First-principles data

At the hybrid DFT (HSE06) level, ordered Mg0.25Hg0.25Zn0.5S in No. 8 shows a lattice parameter along the a axis of 6.857 Å, a length of lattice vector b of 3.959 Å, a unit-cell edge length c of 13.20 Å, a theoretical density of 4.553 g/cm3, a mean nearest-neighbour distance of 2.395 Å and a mean interatomic distance between zinc and its 4 nearest neighbouring atoms of 2.386 Å.
According to DFT (r2SCAN), Fe1 Lu1 N1 O1 in No. 123 (remark: doubtful: it includes the strain energy of another functional's geometry) has a ΔHf of -1.69 eV/atom.
At the mBEEF level, a neutral Au vacancy in Rh2AuIn in P4/mmm (32-atom cell, from the pure elements) (remark: doubtful: it includes the strain energy of another functional's geometry) shows an E_f of 1.80 eV.
At the WC level, an Y(In) center in Au1 In2 in No. 225 (1 in every 16 substituted) shows a density of states within about 0.4 eV of the Fermi energy of 0.364 states/eV per atom.